Simulation summary

| Formula | Case | Functional | Remark | ΔV (top vacuum − bottom vacuum) [mV] |
|---|---|---|---|---|
| WSe2 (bottom)/MoSSe (top) bilayer with stacking sequence AbA CbC and Se-Mo-S planes in ascending order | sites lettered from the bottom, anions in capitals, strained to a common lattice | HSE06-D3(BJ) on r2SCAN+rVV10 geometries | not checked against measurements | -789.3 |